PBEsol run on rhombohedral ordered Sc₀.₄Ga₀.₂Al₀.₄N in R3m, using the Sc₂InAl₂N₅ cell parameters (remark: without LO-TO splitting) finished: ω_max(Γ) = 679 cm-1